At the GGA-PBEsol level, Ni replacing Cu (Ni(Cu)) in tetragonal SrCu2O4 (I41/a) (1 in 8) shows a computed widest band gap in the vicinity of the Fermi level of 0.243 eV and a computed energy separation between the highest filled and lowest empty states of 0.243 eV.

At the GGA-PBEsol level, In replacing Ga (In(Ga)) in tetragonal Ca3Cu4Ga4 (I-42m) (1 in 12) shows an average DOS within approximately ±0.4 eV of the Fermi level of 0.464 states/eV per atom.

At the SCAN level, monoclinic In3Ga2AlN3As3 (Cm) shows a computed E_gap of 0.00 eV.

According to r²SCAN, a (110)-oriented surface of tetragonal Ti5Se4 (I4/m) (20.3 Å film) has a workfunction of 3.56 eV.

According to r²SCAN, a (001)-oriented surface of tetragonal Cr3Mn4 (I4/mmm) (9.7 Å film) has a computed E_gap of 0.00 eV.

At the r2SCAN+rVV10 level, Hg replacing Ga (Hg(Ga)) (site 2 of 2) in tetragonal VGa3 (I4/mmm) (1 in 27) shows an energy of substitution of 1.17 eV.

According to r²SCAN, monoclinic PdNi2AuIn6 (Pm) has an average distance from Ni to its 11 nearest neighbors of 2.838 Å.

According to optB88-vdW, a neutral Zr antisite on the Ru site (Zr(Ru)) in cubic ZrRuIrAl (F-43m) (32-atom cell) (remark: doubtful: the moment doesn't fit the electron count, so bands are partly filled on this k-mesh) has a net spin magnetization integrated over the cell of 2.385 μB and a largest atomic spin magnetic moment of 0.965 μB.

At the TM level, the (11-20) surface of BaIrAlO6 (P312) (10.1 Å film) (remark: doubtful: it includes the strain energy of another functional's geometry) shows a surface energy σ of 0.80 J/m².

At the GGA-PBEsol level, a (110)-cut slab of CaYPt2 (about 10 Å thick (on the ordered crystal's own axes), with Cd for the outermost Ca) shows an average distance from each atom to its closest neighbor of 2.773 Å, a height difference Δz between the highest and lowest atoms of 8.228 Å and a first-neighbor distance from a substitutional site to the film's host atoms of 2.757 Å.

At the HSE level, a (110)-oriented surface of monoclinic LaHS2 (P21/m) (10.1 Å film) shows a computed direct band gap of 3.400 eV.

At the HISS level, a (10-10)-oriented surface of trigonal Cs2Sb2Al2O7 (P-3m1) (9.9 Å film) shows an IP of 4.91 eV.

At the GGA-PBEsol level, a (010)-oriented surface of monoclinic SrSn5Te6 (C2/m) (20.2 Å film) shows an EA of 4.42 eV.

At the HSE level, a (100)-oriented surface of tetragonal RbMgSb (P4/nmm) (7.3 Å film) shows a surface energy σ of 0.43 J/m².

According to r²SCAN, the (10-10) surface of Y6GaSn2 (P-62m) (7.1 Å film) has a surface energy σ of 1.08 J/m².

At the SevenNet-0 (machine-learned potential) level, monoclinic SrSbO2Cl (P21/m) shows an incompressibility of 33 GPa.